Computed values

| crystal | symmetry | method | incompressibility [GPa] |
|---|---|---|---|
| ZrTaNb | P3m1 | GGA-PBEsol | 152 |